AbbA BccB → AbbA CaaC sliding of GaSe-type Ga2SSe (Se-Ga-Ga-S from the bottom) on GaSe-type Ga2SSe (S-Ga-Ga-Se from the bottom), stacking sequence read from the bottom up, capital letters denote anions; LDA (remark: not checked against measurements); 2D elastic constant C11 of one layer 86.5 N/m; 2D elastic constant C12 of one layer 20.5 N/m
C in Fd-3m, W on C's site, charge -1, spin 1/2, about D2d symmetry, nucleus: C with 4 C at 1.50 to 1.56 Å, 2.58 Å from the atom with the most spin, mean of 4 alike; HSE06; principal ¹³C hyperfine value (smallest in size) 53.4 MHz; principal ¹³C hyperfine value (middle in size) 53.5 MHz; principal ¹³C hyperfine value (largest in size) 60.3 MHz; core-polarization part of the isotropic ¹³C hyperfine coupling -0.97 MHz